Calculated properties

Calculations on orthorhombic Ag₂Se in P2₁2₁2₁ with r2SCAN yield a Re(ε) at 633 nm of 16 and an imaginary dielectric function ε2(633 nm) of 6.1. Calculations on cubic LiCo₅S₈ in F-43m with r2SCAN yield a Re(ε) at 633 nm of 8.3 and an imaginary dielectric function ε2(633 nm) of 10. With r2SCAN, we obtain for trigonal Bi₂ScO₆ in P321 a Re(ε) at 633 nm of 5.0 and an imaginary dielectric function ε2(633 nm) of 3.3. Calculations on monoclinic RhPt₂Bi₄ in C2/m with r2SCAN yield a Re(ε) at 633 nm of -7.3 and an imaginary dielectric function ε2(633 nm) of 20. With r2SCAN, we obtain for YAgIn2 in I4/mmm a Re(ε) at 633 nm of -6.3 and an imaginary dielectric function ε2(633 nm) of 22. Calculations on rhombohedral Pd₃AuTe₆ in R3 with r²SCAN+rVV10 yield a Re(ε) at 633 nm of -6.3 and an imaginary dielectric function ε2(633 nm) of 21. Calculations on trigonal Sr₃Fe₂ZrO₉ in P-3m1 with r²SCAN+U yield a Re(ε) at 633 nm of 1.9 and an imaginary dielectric function ε2(633 nm) of 2.8. With r²SCAN+rVV10, we obtain for tetragonal Sr₂CaInN in P4/mmm a Re(ε) at 633 nm of 3.9 and an imaginary dielectric function ε2(633 nm) of 5.5. Calculations on tetragonal Ni₂RuPd in P4/mmm with r2SCAN yield a Re(ε) at 633 nm of -26 and an imaginary dielectric function ε2(633 nm) of 28. With r2SCAN, we obtain for cubic ScCu₂Zn in Fm-3m a Re(ε) at 633 nm of -10 and an imaginary dielectric function ε2(633 nm) of 8.3. Calculations on orthorhombic Rh₂IrZn₈ in Immm with r2SCAN yield a Re(ε) at 633 nm of -2.8 and an imaginary dielectric function ε2(633 nm) of 17. Calculations on monoclinic La₈AuZn₂ in C2/m with r2SCAN yield a Re(ε) at 633 nm of -13 and an imaginary dielectric function ε2(633 nm) of 24.